Simulation summary

amorphous indium gallium zinc oxide with an atomic ratio of In:Ga:Zn = 1:4:1, O atom (neighbours Ga at 1.83 Å (which has 5 O), Ga at 1.93 Å (6 O), Zn at 2.10 Å (4 O), Ga at 2.12 Å (5 O); 3.88 Å from the defect) at an O vacancy (charge +2; the missing O was bonded to 1 In, 1 Ga and 1 Zn; nearest metals Zn at 2.2 Å, In at 2.4 Å, Ga at 2.7 Å, Ga at 3.2 Å and Ga at 3.8 Å), 1 eV broadening, energy scale calibrated to ZnO's measured peak by r2SCAN with a full core hole (remark: not checked against measurements; a learned potential made the glass) => O K-edge XAS peak cross-section (1st of 3 peaks) 1.12 Mb, O K-edge absorption cross section at the 2nd of 3 peaks 0.75 Mb, maximum cross-section of the 3rd of 3 peaks in the O K-edge absorption spectrum 0.58 Mb
AbBcA BaCcB to AbBcA CbAaC sliding transition in a bilayer of α-In2Se3-type In2S3 with the fourfold sides outward, at +4% biaxial strain, sites lettered from the bottom, anions in capitals by rev-vdW-DF2 (remark: not checked against measurements) => lattice constant (fixed at the monolayer value under this strain) 4.046 Å, change in the electrostatic potential offset (upper vacuum plateau minus lower) 16.6 mV, switchable P_2D (half the absolute change in vertical dipole per area) 0.074 pC/m, theoretical shear strength for interlayer slip 465 MPa, monolayer 2D elastic constant C11 58.8 N/m, monolayer 2D elastic constant C12 21.2 N/m
zinc-blende indium(III) phosphide, Be incorporated on the In sublattice adjacent to Mg incorporated on the In sublattice (Be_In–Mg_In), charge 0, atom: Be with 4 P at 2.16 to 2.21 Å, part of the defect by PBEsol ΔSCF on r2SCAN geometries (remark: such values missed their lab check, which had only other elements; one k-point can split like atoms by about 0.3 eV) => Be 1s binding energy minus that of beryllium substituting for indium in charge state -1 0.04 eV
amorphous indium gallium zinc oxide with an atomic ratio of In:Ga:Zn = 4:1:1, In atom (bonded to 6 O at 2.06 to 2.24 Å), defect-free, quenched sample 6 by r2SCAN with semicore states (remark: such values missed their lab check, which had only other elements; a learned potential made the glass) => C_Q(¹¹⁵In) -197 MHz
Ti2AlN in P6_3/mmc, Na incorporated on the Ti sublattice (Na_Ti) by RPBE on r2SCAN geometries (remark: not checked against measurements) => solution energy of Na relative to bulk Na and bulk Ti 3.32 eV
reaction Ni(tmeda)Cl2* → Ni(CH3N(CH2)CH2CH2N(CH3)CH3)Cl2* + H* on Al/Ni-terminated NiAl(110) precovered with 21.9 Ni per nm², 1.64 nm² cell, tmeda: tetramethylethylenediamine by harmonic transition-state theory on rev-vdW-DF2 (remark: this method missed its lab check on clean surfaces' barriers; the program warned about an electronic state; may be too fast, as any rise to the separated fragments isn't counted) => log10 of the reactive sticking coefficient at 300 °C 0.0
In-Zn-O in the amorphous phase (In:Zn at. ratio 2:1), O atom (bonded to 2 In and 2 Zn; 2.91 Å from the defect) at an O vacancy (charge +2; the missing O was bonded to 3 In and 1 Zn; nearest metals In at 2.0 Å, Zn at 2.4 Å, In at 2.5 Å, In at 2.6 Å and Zn at 3.2 Å) by r²SCAN (remark: such values missed their lab check; a learned potential made the glass; the sign means little, as η is near 1) => ¹⁷O NMR quadrupolar coupling parameter C_Q 1.94 MHz, η (EFG) 0.94
uncharged 180° domain wall in an SnS-type monolayer of Sn2SeTe (Sn and Se above, Sn and Te below), started on a row with a lower metal, two walls per 10 cells by r2SCAN+rVV10 (remark: not checked against measurements; the wall may be at a saddle, and functionals differ widely) => domain wall energy (negative if stripe domains are favored) 42.16 meV/Å, DW thickness via the steepest gradient between neighboring rows 5.9 Å, maximum polar displacement between domain walls normalized to the single-domain value 0.98
atomic N adsorbed on β-Si3N4(10-10) with 4.5 NH2 and 4.5 NH per nm², coverage 0.76 per nm² by HSE06-D3//r2SCAN+rVV10 (remark: not checked against measurements; at best metastable, as a reacted form is lower in r2SCAN+rVV10; a bond of the surface opens) => ΔE_ads (negative means binding) -1.52 eV, adsorption energy with respect to 1/2 N2(g) 3.38 eV
sapphire (aluminum oxide), C incorporated on the O sublattice adjacent to Ge incorporated on the Al sublattice (C_O–Ge_Al), charge 0, spin 1/2, about C1 symmetry, nucleus: Ge with 1 C at 1.83 Å and 5 O at 1.88 to 2.09 Å, part of the defect, 1.83 Å from the atom with the most spin by r2SCAN on HSE06 geometries (remark: the isotropic part lacks core polarization) => isotropic ⁷³Ge hyperfine constant 25.6 MHz, ⁷³Ge dipolar hyperfine constant T (A∥ = a_iso + 2T) -1.08 MHz
otherwise clean AlAs(110), reaction CH3* + H* → CH4(g) (recombinative desorption) at two top atoms that face each other across a trough (Al-CH3 and As-H), 1.36 nm² cell by r2SCAN+rVV10 (remark: its k-points omit Γ, so the gap may be too wide) => slab LUMO energy relative to vacuum after the reaction step (any gaseous product removed) -3.96 eV
thermal ALD of CoSi2 on Co/Si-terminated CoSi2(110) from Co(EtCp)2, then Si3H8, doses: 10 Pa for 2 s then 100 Pa for 10 s, with 5 s purges by a mean-field microkinetic model on rev-vdW-DF2 (worse than guessing on published processes) (remark: this model missed its lab check; growth from the precursor alone may be false; the model has no sink for the precursor's carbon, so any that stays limits growth; no growth of CoSi2, with solid SiC favoured; that may be false, as this functional puts deposition too far uphill; not yet steady) => net number of Co atoms deposited per unit area per cycle at 100 °C 0.00 atoms/nm², net number of Si atoms deposited per unit area per cycle at 100 °C 0.0099 atoms/nm²
amorphous indium gallium zinc oxide with an atomic ratio of In:Ga:Zn = 3:1:1, O atom (bonded to 3 In and 1 Zn; 2.57 Å from the defect) at an O vacancy holding two H (charge 0; as two H on metals; the missing O was bonded to 4 In; nearest metals In at 2.1 Å, In at 2.2 Å, In at 2.4 Å, In at 2.6 Å and In at 3.8 Å) by r²SCAN (remark: not checked against measurements; a learned potential made the glass; the structure isn't a minimum in HSE06; with the core hole its sign may differ) => initial-state ΔBE(O 1s) vs. the O mean in the defect-free film -0.23 eV, O 1s binding energy shift in the initial-state approximation, relative to the same atom without the defect -0.08 eV
wurtzite GaN in P63mc, Mn on Ga's site, charge +1, spin 3/2, about Cs symmetry, nucleus: N with 1 Mn at 1.88 Å and 3 Ga at 2.00 to 2.01 Å, 1.88 Å from the atom with the most spin by DD-PBE0 on HSE06 geometries => ¹⁴N isotropic hyperfine coupling constant -3.24 MHz, nitrogen-14 anisotropic hyperfine parameter (A∥ − a)/2 -2.08 MHz, C_Q(¹⁴N) 1.29 MHz, Voronoi spin population of the atom -0.070 electrons
o-phase Hf0.5Zr0.5O2 MIM stack (TiN(111) electrodes, O excess of 5.6 atoms nm⁻²), added Cl atom (bonded to 3 Ti at 2.35 to 2.63 Å and 2 Hf at 2.42 to 2.56 Å; 1.5 Å into the orthorhombic Hf0.5Zr0.5O2 from the electrode's outer plane that the polarization points towards) at Cl on O's site (1.5 Å into the orthorhombic Hf0.5Zr0.5O2 from the electrode's outer plane that the polarization points towards) in a stack by r²SCAN (remark: one small model of the interface; the oxide has a head-to-head domain wall) => Bader partial charge q of chlorine (ground state) -0.83 e, core-hole-induced increase in on-site electron occupation for bands within about 1 eV of E_F 0.07
bare (111)-oriented platinum surface, ordered monolayer of the phosphonic acid C6H7O3P (R-PO(OH)2 → RPO3* + H2, R = phenyl), 3.75 molecules per nm², 1 per cell by rev-vdW-DF2 (remark: this kind of calculation missed its lab check) => film thickness from the topmost atom of the uncoated substrate to the topmost atom of the monolayer, ignoring hydrogen 7.1 Å
amorphous Al2O3 with one added Pt atom, charge 0, mean over cells by DD-PBE0 on r2SCAN geometries (remark: not checked against measurements; a learned potential made the glass) => barrier to diffuse 10 Å from its lowest-energy site 3.19 eV
monoclinic HfO2 in P21/c, Ti on Hf's site next to a vacancy of O, on the O site with 3 Hf neighbours at a mean 2.08 Å, net spin 0 μB at charge +2 and 1 μB at charge +1 by HISS (remark: this method missed its lab check) => E(2+/+) - E_VBM 3.28 eV, E_CBM - E(2+/+) 3.29 eV
bare RuAl(110), C atom (bonded to 3 H and Pt; one of 2 alike) of intact adsorbed Pt(MeCp)Me3, coverage 1.00 per nm² by RPBE ΔSCF on r2SCAN+rVV10 geometries (remark: its lab check passed, but had no case like this; partly dissociated, with a bond stretched by over 18%; at best metastable, as a reacted form is lower) => C 1s core-level binding energy relative to E_F (calibrated against one experimental peak) 283.28 eV
monoclinic ZrO2 in P21/c, N on O's site, on the O site with 3 Zr neighbours at a mean 2.09 Å, net spin 1 μB at charge +2 and 0 μB at charge +1, in a metastable form at charge +1 by HSE06 (remark: it has rearranged away from the named sites; one charge is never the lowest (negative U); the host also self-traps holes; such barriers missed their lab check, and real ones can be far lower) => Marcus barrier for valence-band hole capture by the +1 charge state 0.08 eV
aqueous cleavage of the In-N bond of InF2(H2O)-NHIn(OH)2(H2O) (a cluster model of InN) by H2O2 (keeping its O-O bond), 3 further explicit waters, etchant at 1 mol/L, a path on which the metal first binds the new group by ωB97M-V/SMD//B3LYP-D4 (remark: this method missed its lab check; the metal has fewer neighbors than in many solids, so may react far more easily than its film; the metal may hold too few waters; ωB97M-V's barriers on metals are below measured ones; forms with a further bridge, which can be much lower, were left out) => gas-phase electronic component of the free-energy barrier at 25 °C 90.0 kJ/mol, contribution of implicit solvation to the free energy of activation at 25 °C -11.9 kJ/mol, zero-point vibrational energy (ZPVE) contribution to the Gibbs energy of activation at 25 °C -5.4 kJ/mol, thermal contribution to the activation enthalpy (excluding zero-point energy) at 25 °C -1.2 kJ/mol, entropic barrier −TΔS‡ at 25 °C -0.2 kJ/mol
InGaZnO4 (amorphous, low density, 4.75 g/cm³), O atom (neighbours Ga at 1.83 Å (which has 4 O), Zn at 2.03 Å (4 O), In at 2.17 Å (5 O)), defect-free, quenched sample 7, 1 eV broadening, energy scale calibrated to ZnO's measured peak by r2SCAN with half a core hole (remark: such values missed their lab check; a learned potential made the glass) => O K-edge absorption onset at a cross section of 0.25 Mb 531.68 eV, O K-edge XAS centroid (528–548 eV) 538.70 eV, energy of the sole O K-edge XANES peak 535.5 eV
gas-phase dissociation NbCl5(SMe2) → NbCl4(SMe2) + Cl by r2SCAN-D4//ωB97X-D3(BJ) (remark: not checked against measurements) => bond dissociation energy D_0 3.09 eV
tantalum trialuminide in I4/mmm, D022 structure, under a constant hydrostatic pressure of 4 GPa by PBEsol => lattice parameter a 3.796 Å, c lattice constant 8.424 Å
In-Zn-O in the amorphous phase (In:Zn at. ratio 1:1), O atom (bonded to 3 In and 1 Zn; 3.19 Å from the defect) at interstitial H (charge +1; as a hydroxyl; nearest metals In at 2.4 Å, Zn at 2.4 Å, In at 2.7 Å, Zn at 2.7 Å and In at 2.7 Å) by r²SCAN (remark: not checked against measurements; a learned potential made the glass; without the cell's charged background, about 0.2 eV higher per unit of positive charge; with the core hole its sign may differ) => initial-state ΔBE(O 1s) vs. the O mean in the defect-free film 0.39 eV, O 1s binding energy shift in the initial-state approximation, relative to the same atom without the defect 0.21 eV
P-4m2 phase of Si3Ge with nitrogen substituted for 2.08% of its germanium atoms (2.5×10²⁰ dopants per cm³), ordered alloy, periodic array of neutral dopants, at the undoped r2SCAN lattice, site symmetry m, no spin-orbit coupling by r²SCAN (remark: not checked against measurements; another form is close in energy, and other methods may prefer it) => E_C at 0.33 of ΓZ minus E_CBM (undoped host) 0.189 eV, doping-induced change in the energy of the electron valley at 0.33 along the Γ→Z line above the conduction band edge 0.044 eV
wurtzite CdSe (P6₃mc) containing 1.1×10²¹ cm⁻³ of Ga on the Cd site (6.25% substitution), periodic array of neutral dopants, at the undoped r2SCAN+rVV10 lattice by r²SCAN (remark: not checked against measurements) => shift of the Fermi level relative to the conduction band edge due to spin-orbit coupling (rigid-band undoped host, same electron count) 0.001 eV
β-Ga2O3 in C2/m, Fe on Ga's site next to Ge on Ga's site, charge 0, spin 2, on the Ga site with 4 O at a mean 1.84 Å and the Ga site with 6 O at a mean 2.00 Å, about C1 symmetry, nucleus: Fe with 6 O at 2.00 to 2.20 Å, part of the defect and with the most spin by HSE06 => Voronoi spin population of the atom 3.700 electrons, integrated s spin density inside the atomic PAW sphere 0.016 electrons, integrated p spin density inside the atomic PAW sphere 0.017 electrons, d-orbital spin population in the atom's PAW sphere 3.640 electrons
diamond cubic Si in Fd-3m, Au on Si's site next to S on Si's site, charge 0, spin 1/2, about Cs symmetry, nucleus: S with 3 Si at 2.31 Å and 1 Au at 2.77 Å, part of the defect, 2.77 Å from the atom with the most spin by DD-PBE0 on HSE06 geometries (remark: the isotropic part lacks core polarization) => isotropic hyperfine parameter a for ³³S -0.82 MHz, anisotropic ³³S hyperfine parameter b (A∥ = a + 2b) 0.56 MHz
wurtzite aluminum nitride in P6_3mc, Ca incorporated on the Al sublattice adjacent to Hf incorporated on the Al sublattice (Ca_Al–Hf_Al), charge -1, spin 1/2, about C1 symmetry, nucleus: Al with 4 N at 1.80 to 1.91 Å, 5.44 Å from the atom with the most spin by HSE06 => ²⁷Al quadrupolar coupling constant -6.23 MHz, quadrupole asymmetry parameter 0.66, Voronoi spin population of the atom 0.007 electrons, integrated s spin density inside the atomic PAW sphere 0.003 electrons, integrated p spin density inside the atomic PAW sphere 0.002 electrons, d-orbital spin population in the atom's PAW sphere 0.001 electrons
amorphous In2O3, O atom (bonded to 3 In; to 4 In without the defect; 3.78 Å from the defect) at interstitial H (charge -1; as H on metal; nearest metals In at 1.9 Å, In at 2.1 Å, In at 2.9 Å, In at 3.3 Å and In at 3.4 Å) by r²SCAN (remark: not checked against measurements; a learned potential made the glass; usually not the lowest form at this charge; without the cell's charged background, about 0.2 eV higher per unit of positive charge; with the core hole its sign may differ) => initial-state ΔBE(O 1s) vs. the O mean in the defect-free film -0.69 eV, O 1s binding energy shift in the initial-state approximation, relative to the same atom without the defect -0.30 eV
aqueous cleavage of the Si-Sb bond of Si(OH)3-SbH2 (a cluster model of antimony-doped silicon) by water, 3 further explicit waters, in pure water, associative path by LC-ωPBE-D3(BJ)/SMD//B3LYP-D4 (remark: this method missed its lab check) => Gibbs free energy of the product complex relative to the separated reactants at 25 °C -63.4 kJ/mol